Calculated properties

Crystal  Space group  System  experiment  Method  Remark  Result
Li2LaRhO4  P2/m  -  -  r2SCAN meta-GGA  -  V/N 11.6 A^3/atom
KCa₂InBr₆  R3  -  -  MS2  -  calculated direct band gap 3.673 eV
In4SiGe3O14  R-3m  -  -  DFT (PBEsol)  doubtful  direction-averaged hole mass m_h (harmonic mean) 4.716 m_e
AgPt  P4/nmm  2 + 2 superlattice  -  MS-B86bl  -  V/N 15.9 A^3/atom
In₄NP₃  R3m  +3% biaxial strain in the (0001) plane  -  HSEsol  -  V/N 23.3 A^3/atom
ScPd₂Ga  P4/mmm  -  -  DFT (PBEsol)  -  elastic constant C13 126.4 GPa; elastic constant C33 184.1 GPa; elastic constant C44 45.27 GPa; free-carrier plasma energy averaged over all directions 5.162 eV; unscreened plasma energy in the basal plane 5.537 eV; intraband plasma frequency ω_p (E ∥ c) 4.316 eV
Y₂ScInN₄  Cmmm  -3% uniaxial strain along [010], other dimensions held  -  rVV10  -  E(ε) − E(0) 12.04 meV per atom; longitudinal stress in uniaxial tension (+) or compression (−) -9.534 GPa
Ti₄TaWAl₆  C2/m  -  -  r2SCAN-L  -  V/N 15.8 A^3/atom
Mg3HgTe4  P-43m  -  -  DFT (PBEsol)  -  Poisson's ratio (Hill) 0.356; longitudinal acoustic velocity (polycrystalline average) 3.329 km s⁻¹; transverse acoustic velocity v_T in polycrystalline form 1.576 km s⁻¹; elastic Debye temperature θ_D 163.5 K
α-rhombohedral B  -  at 10 GPa  B (phase not stated) at ambient pressure: Poisson's ratio 0.21, longitudinal speed of sound 14.2 km/s (ceramic, ultrasonic velocity), transverse speed of sound 9 km/s, Debye temperature 1250 K (mean value)  DFT (PBEsol)  -  elastic constant C33 670.7 GPa; elastic constant C44 211.8 GPa; Poisson's ratio (Hill) 0.165; longitudinal acoustic velocity (polycrystalline average) 14.50 km s⁻¹; transverse acoustic velocity v_T in polycrystalline form 9.186 km s⁻¹; elastic Debye temperature θ_D 1583 K
ordered Cd₀.₅Hg₀.₅S  R3m  -  -  HISS  -  calculated E_gap 1.46 eV
CaBi₂SnO₆  R3  at 6 GPa  -  HSE06 hybrid DFT  -  calculated direct band gap 4.274 eV
2H-BaNiO3  P63/mmc  -1% uniaxial strain along [0001]  -  HSE06 hybrid DFT  -  calculated E_gap 3.34 eV
KNaCdSnS₄  I-4  -  -  SCAN  -  ΔH_f -0.98 eV/atom
Pd₃Sn  Pmmn  -  -  rev-vdW-DF2  -  calculated E_gap 0.00 eV
PtPd₃  P-6m2  on the lattice of PtAu3  -  HSE06 hybrid DFT  -  calculated E_gap 0.00 eV
γ-InSe  -  -  band gap 1.32 eV (rhombohedral, indirect)  DD-RSH-CAM  -  calculated E_gap 1.50 eV
Ca₂AlNbO₆  I4/m  on the lattice of Sr2AlNbO6  -  r2SCAN meta-GGA  without LO-TO splitting  highest phonon wavenumber at q = 0 (without LO–TO splitting) 803 1/cm
InSbO4  I41/amd  -  -  DFT (PBEsol)  without LO-TO splitting  highest phonon wavenumber at q = 0 (without LO–TO splitting) 805 1/cm
ZnIn₂SnO₆  R3  +2.4% uniaxial strain along [0001]  -  PBEsol+D3(BJ)  -  calculated E_gap 1.19 eV
ZrV₂C₂  R-3m  on the lattice of TaV2C2  -  HSE06 hybrid DFT  without LO-TO splitting  highest phonon wavenumber at q = 0 (without LO–TO splitting) 688 1/cm
La₂Ag  I4/mmm  -  -  r2SCAN meta-GGA  doubtful  mean density of states in a window of roughly ±0.2 eV centred on E_F 1.264 states/eV per atom
ordered HgS₀.₅Se₀.₅  Pmc2₁  -  -  DFT (PBEsol)  without LO-TO splitting  highest phonon wavenumber at q = 0 (without LO–TO splitting) 259 1/cm
TiAgCu  I4mm  on the lattice of ZrAgCu  -  r2SCAN meta-GGA  -  lowest ω_opt(Γ) (< 0 if imaginary) 124.6 1/cm
Nb₃Pd  Pm-3n  -  -  rSCAN  -  V/N 17.3 A^3/atom
LaIn  Cmcm  -  -  MACE-MPA-0 (machine-learned potential)  -  ΔH_f -0.48 eV/atom
Sc6SnSiO2  Fm-3m  -  -  DFT (PBEsol)  -  bulk modulus B_0 115 GPa
Lu₂ZnC  P6₃/mmc  -  -  PET-OMat-S (machine-learned potential)  -  ΔH_f -0.34 eV/atom
CuCNTe  P6₃mc  -  -  PBEsol+D3  -  bulk modulus B_0 46 GPa
ScTiIrGa  P4mm  -  -  LAK  -  ΔH_f -0.78 eV/atom
PdSe₂F  C222₁  +2% uniaxial strain along [100]  -  r2SCAN meta-GGA  -  d_max from Se to its first coordination shell 2.828 Å; average strain perpendicular to the loading direction -0.650 %
Ba₃Al₂MoO₉  P-3m1  -  -  DFT (PBEsol)  -  ⟨ε_∞⟩ 5.197; n_∞ (orientational average) 2.280; extraordinary minus ordinary refractive index -0.003